First-principles data

crystal; system; functional; remark; potential energy V (zero for the slab at rest with the projectile far away) [eV]
(100)-oriented Si slab with a 2×1 reconstruction and every dimer atom singly terminated by Cl; one impact of a neutral 5 eV Cl atom, impinging normally, impact parameters 1.91 Å (Si, 1.2 Å below the top) and 0.14 Å (Si, 2.5 Å below the top), slab 0 K, at the peak-force instant for the projectile; RPBE on r2SCAN geometries; "not checked against measurements; one trajectory, not a mean"; 2.92